weberite Na2CuInF7
functional: DFT-r2SCAN
separation of the two highest valence bands in the VBM spin channel: 0.00 eV

KRhHF6 in P1
functional: DFT-r2SCAN
separation of the two highest valence bands in the VBM spin channel: 0.18 eV
E_VBM − E_VBM(opposite spin): 0.29 eV

Li2Fe(CO3)2 in P21/c
functional: r2SCAN+U
separation of the two highest valence bands in the VBM spin channel: 0.63 eV

K2LiCoF6 in Immm
functional: r2SCAN+U
separation of the two highest valence bands in the VBM spin channel: 0.03 eV

VCoAs in Pnma
functional: DFT-r2SCAN
separation of the two highest valence bands in the VBM spin channel: 0.02 eV

RbRhVCl6 in P312
functional: r2SCAN+U+rVV10
separation of the two highest valence bands in the VBM spin channel: 0.00 eV
E_VBM − E_VBM(opposite spin): 1.17 eV

C14H11GdN2O11 in P-1
functional: r2SCAN+rVV10
separation of the two highest valence bands in the VBM spin channel: 0.01 eV

Li2NiCl4 in Cmmm
functional: r2SCAN+U
separation of the two highest valence bands in the VBM spin channel: 0.03 eV

CsRb2CrF6 in P-1
functional: r2SCAN+U
separation of the two highest valence bands in the VBM spin channel: 0.00 eV
E_VBM − E_VBM(opposite spin): 2.19 eV

RbAg2ThCl8 in P-1
functional: r2SCAN+rVV10
separation of the two highest valence bands in the VBM spin channel: 0.07 eV

BaSrFe4O8 in P-31m
functional: r2SCAN+U
separation of the two highest valence bands in the VBM spin channel: 0.01 eV

Gd3InS6 in Pnnm
functional: DFT-r2SCAN
separation of the two highest valence bands in the VBM spin channel: 0.00 eV